Computed values

Calculations on a C atom (in C6H15InN; bonded to 2 H, N and C) of reacted (3-dimethylaminopropyl)dimethylindium (split into C6H15InN (on Cu) and CH3 (on Cu)) on uncovered (111) face of copper (at a coverage of 1.14/nm²) with RPBE ΔSCF on r2SCAN+rVV10 geometries (remark: not checked against measurements; other products may be lower) yield a core-level C 1s binding-energy shift (relative to C bonded to 2 H, N and C in gaseous InMe2(dmp), after adding the adsorbate-free surface's work function) of -1.01 eV.
With B2GP-PLYP-D3(BJ)//ωB97X-D3(BJ), we obtain for the gas-phase ion-pair formation e⁻ + ReO(NMe2) → ReO⁻ + NMe2⁺ + e⁻ (remark: not checked against measurements; a ground state's spin is unsure; the ion is taken intact, though it has a lower isomer) a thermochemical threshold energy at 0 K of 11.44 eV.